First-principles data

BPSG with an atomic ratio B:P:Si = 3:2:14 (modeled as Si₂₈B₆P₄O₇₅), reaction P-O + HBr → P-Br + H-O of one molecule with one P-O bond, in the pre-reaction complex at a representative 1.56 Å P–O bond, attacked P coordinated by 4 O, leaving O by 1 P and 1 Si at 138° to the bond by r²SCAN+rVV10 (remark: the glass is a bond-switching model) → Bader charge of the attacked P 3.77 e, Bader charge of the leaving O -1.59 e, Bader charge of the molecule's Br -0.32 e, Bader charge of the transferred H 0.30 e
P-doped amorphous SiO2 (PSG) with eight Si atoms for every P atom (simulation cell Si₃₂P₄O₇₄), reaction P=O + H2 → P(H)-OH of one molecule with one P=O bond, at one 1.45 Å bond picked as typical, with the attacked P bonded to O at 1.45, O at 1.57, O at 1.58 and O at 1.58 Å, and the double bond's O to 1 P, at the transition state by r²SCAN+rVV10 (remark: the glass is a bond-switching model) → Bader charge of the attacked P 3.66 e, Bader charge of the double bond's O -1.38 e, Bader charge of the molecule's attacking H -0.43 e, Bader charge of the transferred H 0.44 e